Compound	Symmetry	Case	Theory	Remark	Result
monoclinic HfO2	P21/c	C on O's site next to Ti on Hf's site, charge +2, on the O site with 3 Hf at 2.04 to 2.14 Å, atom: O with 1 C at 1.50 Å, 2 Hf at 2.18 to 2.19 Å and 1 Ti at 2.32 Å, 1.5 Å from the defect	r2SCAN	-	ground-state partial charge on oxygen from Bader analysis -1.20 e; change in O Bader charge relative to the perfect crystal 0.09 e
sapphire (Al2O3)	-	gallium–silicon defect pair (Ga_Al–Si_Al), net charge +1 e	r2SCAN	-	atoms-in-molecules (AIM) charge of one oxygen atom 2.7 Å from the defect's center -1.61 e; atoms-in-molecules (AIM) charge of one oxygen atom 2.8 Å from the defect's center -1.67 e; atoms-in-molecules (AIM) charge of one oxygen atom 2.9 Å from the defect's center -1.57 e; atoms-in-molecules (AIM) charge of one oxygen atom 3.1 Å from the defect's center -1.67 e; Bader charge of one O atom 3.6 Å from the defect center (lower value of the 2 types at that distance) -1.67 e; q_Bader(O) for one atom 3.6 Å from the defect center (higher of 2 distinct values at this distance) -1.57 e
hydroxylated hexagonal La2O3(0001), with 10.0 OH per nm²	-	surface O atom (bonded to 2 La, and to Ta of the adsorbate; level with the adsorbate-free surface's top heavy atom) beside the adsorbed product of the step O-Ta(NMe2)4* + H2O → O-Ta(NMe2)3(OH)* + HNMe2 (earlier: Ta(NMe2)5 binds at O-H and loses NMe2 as HNMe2), coverage 0.83 per nm²	r2SCAN on r2SCAN+rVV10 geometries	one of several forms of this termination; the surface is metastable, as it has a lower form; the product may have lower forms; a little less sure, as it converged slowly	QTAIM charge of O in the presence of the core hole, including the hole's charge -0.78 e
beta-Ga2O3	C2/m	Zn on Ga's site next to a vacancy of O, charge +1, on the O site with 3 Ga at 1.84 to 1.94 Å and the Ga site with 4 O at 1.84 to 1.87 Å	r2SCAN	-	O Bader charge averaged over 2 atoms located 4.9 Å from the center of the defect -1.31 e
(101)-oriented α-cristobalite SiO2 with a single-silanol surface concentration of 4.9 × 10¹⁴ cm⁻²	-	O atom (in C6H15O6Si; bonded to 2 O) of the adsorbed product of the step O-Si(OEt)3* + O3 → O-Si(OEt)2(OCHMe-OOOH)* (earlier: Si(OEt)4 binds at O-H and loses OEt as EtOH), 0.61 nm⁻² coverage	r2SCAN on r2SCAN+rVV10 geometries	the product may have lower forms; less sure, as electrons probably drifted into a level that the hole pulls down	QTAIM charge of O in the presence of the core hole, including the hole's charge 0.03 e; Bader electron gain ΔN of the adsorbate in response to core ionization (overestimates the transferred charge) 0.10
surface-hydroxylated m-ZrO2(-111) (4.5 OH_br/nm²)	-	surface O atom (bonded to H and Zr, and to Cl of the adsorbate; 0.9 Å above the adsorbate-free surface's top heavy atom) beside intact adsorbed Cl2, 0.75 nm⁻² coverage	r2SCAN on r2SCAN+rVV10 geometries	at best metastable, as a reacted form is lower; a bond of the surface opens	initial-state Bader charge of O (no core hole) -1.01 e
bixbyite In2O3	-	gallium–hafnium defect pair (Ga_In–Hf_In), q = +1, In sites with In–O = 2.18 Å (×6) and In–O = 2.13–2.23 Å (×6), respectively	r2SCAN	-	atoms-in-molecules (AIM) charge of one oxygen atom 0.8 Å from the defect's center -1.32 e; O Bader charge averaged over 3 atoms located 2.5 Å from the center of the defect -1.31 e; atoms-in-molecules (AIM) charge of one oxygen atom 2.6 Å from the defect's center -1.29 e; atoms-in-molecules (AIM) charge of one indium atom 2.7 Å from the defect's center 1.94 e; atoms-in-molecules (AIM) charge of one oxygen atom 2.9 Å from the defect's center -1.29 e; atoms-in-molecules (AIM) charge of one oxygen atom 3.0 Å from the defect's center -1.33 e
cubic Y2O3	Ia-3	Hf on Y's site, charge -1, on the Y site with 6 O at 2.25 to 2.33 Å	r2SCAN	-	O Bader charge averaged over 3 atoms located 2.1 Å from the center of the defect -1.44 e; atoms-in-molecules (AIM) charge of one oxygen atom 2.2 Å from the defect's center -1.46 e; atoms-in-molecules (AIM) charge of one oxygen atom 2.3 Å from the defect's center -1.46 e; atoms-in-molecules (AIM) charge of one oxygen atom 2.8 Å from the defect's center -1.45 e; atoms-in-molecules (AIM) charge of one yttrium atom 3.4 Å from the defect's center 2.19 e; 2-atom average QTAIM charge for the lower-valued of 2 kinds of Y site 3.5 Å from the defect centre 2.09 e